First-principles data

When Hf$_2$MoO$_8$W in Cmmm, No. 65 is calculated with PET-OMat-S (machine-learned potential), the lowest optical phonon frequency at Γ (imaginary shown as negative) is 76.40 cm^-1.
We ran rev-vdW-DF2 on Fe$_2$Si$_2$Zr in I4/mmm, No. 139 (+1.2% (001) biaxial strain) and found that its density of states within about 0.2 eV of the Fermi energy is 0.622 states/eV per atom and its direction-averaged in-plane stress σ$_{ip}$ (positive for tension) is 3.180 GPa.
We ran RPBE on a sheet of WTaTe4 (+0.75% biaxial strain in its plane) and found that its calculated energy band gap is 0.0 eV.
When Fe$_3$O$_{12}$Sr$_4$W in P4/mmm, No. 123 is calculated with MACE-MPA-0 (machine-learned potential), the volume per atom is 13 A^3/atom.
When Al4PSbAs2 in I-4 (+0.8% biaxial strain in the (110) plane) is calculated with MACE-MPA-0 (machine-learned potential), the E$_{strained}$ − E$_{unstrained}$ is 1.353 meV per atom and the direction-averaged in-plane stress σ$_{ip}$ (positive for tension) is 1.124 GPa.
We ran GGA-PBEsol on CdS$_3$SeZn$_3$ in R3m, No. 160 and found that its volume per atom is 21 A^3/atom.
When Ga5AlP6 in P3m1 is calculated with GFN1-xTB (tight binding), the volume per atom is 22 A^3/atom.
When HfN$_3$Zr$_2$ in Cm, No. 8 (under uniaxial strain of -1.2% in the [001] direction) is calculated with r²SCAN, the density of states within about 0.4 eV of the Fermi energy is 0.241 states/eV per atom, the E$_{strained}$ − E$_{unstrained}$ is 2.001 meV per atom and the uniaxial stress σ (positive in tension) is -4.403 GPa.
We ran optB88-vdW on Co$_3$Ru in R$\bar{3}$m, No. 166 and found that its net magnetic moment μ is 1.0 μB/atom.
When HfGeSiN4 in Cm is calculated with GGA-PBEsol, the hole eff. mass (directional harmonic avg.) is 0.663 mₑ.
We ran GGA-PBEsol on RbLuPI in R3m (at 4 GPa) (remark: doubtful) and found that its hole eff. mass (directional harmonic avg.) is 0.774 mₑ.
When wurtzite CSi is calculated with PET-MAD-S 1.6 (machine-learned potential), the heat of formation is -0.3 eV atom⁻¹. Measurements on CSi (phase not stated) find a formation enthalpy of -65.3 kJ/mol, or -0.338 eV/atom (298 K, marked uncertain).